Simulation summary

* Bi2O2BrI in P4mm: PBE+D3(BJ) stiffness matrix element C33 28.98 GPa, stiffness matrix element C44 16.87 GPa, polycrystalline Poisson's ratio ν (Hill average) 0.240
* Ga2NSb in Cm: DFT-r2SCAN density of electronic states g(E) within roughly 0.4 eV on either side of the Fermi level 0.163 states/eV per atom
* HfZr2TiO8 in Pmm2: DFT (LDA) directional harmonic mean hole mass ⟨1/m_h*⟩⁻¹ 1.532 m_0
* InS in R3m: PBE+D3(BJ) density 4.699 g/cm^3, mean NN distance 2.528 angstrom, unit-cell parameter a 3.871 angstrom, lattice constant c 24.00 angstrom, ⟨d_NN⟩ (S site, 3-fold coordination) 2.528 angstrom; vs experiment: InS (Pnnm): density 5.18 g/cm³
* V2O3 in R-3m, -0.8% biaxial strain in the (0001) plane: DFT-PBEsol density of electronic states g(E) within roughly 0.2 eV on either side of the Fermi level 0.429 states/eV per atom, strain energy E_s 2.029 meV atom⁻¹, mean in-plane normal stress in the tension-positive convention -2.246 GPa
* ZrCl3 in P6_3/mcm: PBE+D3(BJ) unit-cell parameter a 6.332 angstrom, lattice constant c 6.008 angstrom, density 3.146 g/cm^3, mean NN distance 2.544 angstrom; vs experiment: a = 6.36 Å (β-TiCl3 type, X-ray diffraction); ZrCl3 (hexagonal): density 3 g/cm³
* Zr3Si3N8 in R3: SevenNet-l3i5 (machine-learned potential) (remark: without LO-TO splitting) ω_max(Γ) 847 cm^-1
* Zn2InSc3O8 in R-3m: SCAN (remark: doubtful) directional harmonic mean hole mass ⟨1/m_h*⟩⁻¹ 1.629 m_0